DFT results

Compound  Space group  System  Theory  Remark  ⁸⁹Y hyperfine A-tensor eigenvalue of smallest magnitude [MHz]  Intermediate-magnitude principal value of the ⁸⁹Y hyperfine tensor [MHz]  Yttrium-89 principal hyperfine coupling of greatest magnitude [MHz]
α-Al2O3  R-3c  pair made of a C dopant on an O site and an Y dopant on an Al site, charge -1, spin 1/2, about C1 symmetry, nucleus: Y with 5 O at 2.07 to 2.29 Å and 1 C at 2.20 Å, part of the defect, 2.2 Å from the atom with the most spin  HSE06  the isotropic part lacks core polarization  -82.0  -82.2  -115